| compound | symmetry | functional | result | lab value |
|---|---|---|---|---|
| molybdenum rhenium chloride (MoReCl7) | C2/m | r2SCAN+rVV10 | density 4.12 g/cm³; energy above competing phases 9 meV/atom; cohesive energy 3.63 eV/atom | - |
| YCuOS | P4/nmm | r²SCAN | density 5.50 g/cm³; energy above competing phases 36 meV/atom; cohesive energy 5.70 eV/atom | - |
| calcium aluminum nitride (Ca3Al2N4) | C2/c | r²SCAN | density 3.21 g/cm³; energy above competing phases -10 meV/atom; cohesive energy 4.96 eV/atom | Ca3Al2N4 (monoclinic, second polymorph): density 3.166 g/cm³ (single crystal, calculated from X-ray cell) |
| B19 PtV | - | r²SCAN | density 14.25 g/cm³; energy above competing phases -113 meV/atom; cohesive energy 5.85 eV/atom; states at Fermi level 0.48 per eV per atom | - |
| Cs3CdBrCl4 | I4/mcm | r2SCAN+rVV10 | density 3.80 g/cm³; cohesive energy 3.15 eV/atom | - |
| palladium selenide (Pd7Se2) | P2_1/c | r²SCAN | density 10.54 g/cm³; energy above competing phases 17 meV/atom; cohesive energy 3.92 eV/atom; states at Fermi level 0.48 per eV per atom | - |
| Be8BC3H | P4mm | r²SCAN | density 2.30 g/cm³; cohesive energy 4.86 eV/atom | - |
| nickel(II) chromite | Imma | r2SCAN+U | density 5.21 g/cm³; energy above competing phases 22 meV/atom | NiCr2O4 (spinel, Fd-3m): density 5.27 g/cm³ |